Cd₃SbBrCl₂ (Pm, #6) by SCAN (remark: doubtful: it includes the strain energy of another functional's geometry) => formation energy -0.77 eV/atom
LaScSi (P4/nmm, #129) by optB86b-vdW => formation energy -0.63 eV/atom
TiPt₂ (Immm, #71) by PET-MAD-S 1.6 (machine-learned potential) => formation energy -0.95 eV/atom
RbNaIn2Si2 (P4mm) by r2SCAN => formation energy -0.01 eV/atom
ordered In₀.₈Al₀.₂N (I4̄m2, #119) by r²SCAN+D3(BJ)-ATM (remark: doubtful: it includes the strain energy of another functional's geometry) => formation energy -0.38 eV/atom
InGa₃PSb₃ (Pmm2, #25) by PET-OMat-S (machine-learned potential) => formation energy -0.13 eV/atom
Ca₂Zn₂GeSn (P6̄m2, #187) by SCAN+rVV10 => formation energy -0.57 eV/atom
Zr₆Cr₃Ir₂Pt (Cmmm, #65) by r2SCAN => formation energy -0.42 eV/atom
Hf₄PtPd (P4/mmm, #123) by HSE06 (remark: doubtful: it includes the strain energy of another functional's geometry) => formation energy -0.70 eV/atom
Ru₃As₂ (P3̄m1, #164) by RPA@r²SCAN (remark: doubtful: it includes the strain energy of another functional's geometry) => formation energy -0.09 eV/atom
CdZnSi₂SbP₃ (P1, #1) by r2SCAN => formation energy -0.21 eV/atom
NaHgBiBr₃Cl₃ (P1, #1) by LDA (remark: doubtful: it includes the strain energy of another functional's geometry) => formation energy -1.13 eV/atom
Mg₃ZnSe₂Te₂ (Amm2, #38) by r²SCAN+rVV10 => formation energy -1.06 eV/atom
ZrSnO4 (P212121) by PBEsol => formation energy -2.55 eV/atom
Ge₅S₂Se₂Te (R3m, #160) by PET-OMat-S (machine-learned potential) => formation energy -0.18 eV/atom
K₃Sc₂AlSb₃H₃ (R3, #146) by HSE06 => formation energy -0.51 eV/atom
MgTiIrIn (F4̄3m, #216) by LDA => formation energy -0.44 eV/atom
LaPdP (F4̄3m, #216) by SCAN+rVV10 => formation energy -1.12 eV/atom
Rb₂ZrClI₅ (I4mm, #107) by PBEsol => formation energy -1.51 eV/atom
BaCa3Ag4Sn4 (C2) by MS2 (remark: doubtful: it includes the strain energy of another functional's geometry) => formation energy -0.52 eV/atom
BaCa₂O₃ (Immm, #71) by AM05 => formation energy -2.85 eV/atom
Ni3Zn2Al (Cmmm) by PBEsol => formation energy -0.40 eV/atom
NbAgCo₄ (F4̄3m, #216) by optPBE-vdW => formation energy 0.01 eV/atom
Sb4SSeTe4 (Cm) by SevenNet-0+D3(BJ) (machine-learned potential) => formation energy -0.18 eV/atom
β-Pt₂Si by MACE-MPA-0 (machine-learned potential) => formation energy -0.62 eV/atom [measured: Pt2Si (I4/mmm): formation enthalpy = -213 kJ/mol (298 K)]
PdNiCuSn (I4̄m2, #119) by revTPSS (remark: doubtful: it includes the strain energy of another functional's geometry) => formation energy -0.33 eV/atom
CdMg₄S₂Se₃ (Imm2, #44) by HSE06 => formation energy -1.34 eV/atom
Nb₂S₃O (Pm, #6) by r²SCAN+D3(BJ) => formation energy -1.56 eV/atom
HfVO4 (I41md) by LDA (remark: doubtful: it includes the strain energy of another functional's geometry) => formation energy -3.22 eV/atom
ZnSbP (I2₁2₁2₁, #24) by PBEsol => formation energy -0.02 eV/atom
Y₂SbSe (P4/mmm, #123) by r2SCAN => formation energy -1.72 eV/atom
RbKNa₄H₆ (C2/m, #12) by MACE-MPA-0 (machine-learned potential) => formation energy -0.23 eV/atom